Simulation summary

HISS gives a-InGaZnO4 (cooled at 3 K/ps) with interstitial O (site of a peroxide dumbbell at defect charge 0, one O lying 1.98 Å from Ga and 2.13 Å from In, its partner 2.01 Å from Zn and 2.23 Å from In) (remark: a learned potential made the glass; not checked against measurements, and a related check on crystals missed; a single hole may be bound too weakly; one site in one model) a transition level below conduction band (0/-1) of 1.19 eV, a transition level below conduction band (-1/-2) of 1.46 eV, a transition level above valence band (0/-1) of 2.37 eV and a transition level above valence band (-1/-2) of 2.10 eV.

DD-PBE0 predicts that H interstitial in amorphous In-Ga-Zn-O (In:Ga:Zn = 2:3:1) (174-atom supercell, sample 5) (remark: a learned potential made the glass; not checked against measurements) has a transition level below conduction band (+1/-1, between each charge's most stable site, counting only the hydride at -1) of -0.45 eV and a transition level below conduction band (+1/-1, between each charge's most stable site) of -0.30 eV.